| Crystal | System | Method | Remark | A_iso(²⁹Si) [MHz] | Anisotropic HF interaction constant b for ²⁹Si (defined by A∥ = a + 2b) [MHz] |
|---|---|---|---|---|---|
| 4H-SiC | defect pair of a substitutional S impurity at the C site and a C monovacancy, 4H polytype, charge +1, spin 1/2, on the hexagonal site of C and the quasi-cubic site of C, about Cs symmetry, nucleus: Si with 4 C at 1.88 to 1.91 Å, 3.1 Å from the atom with the most spin, mean of 2 alike | PBEsol on HSE06 geometries | the isotropic part lacks core polarization | -10.1 | -0.90 |
| Si | defect pair of a Zn substitutional and a Ni interstitial, charge -1, spin 1/2, about Cs symmetry, nucleus: Si with 1 Ni at 2.32 Å, 3 Si at 2.33 to 2.36 Å and 1 Zn at 2.52 Å, 2.32 Å from the atom with the most spin, mean of 2 alike | r²SCAN on HSE06 geometries | the isotropic part lacks core polarization | -39.9 | -16.9 |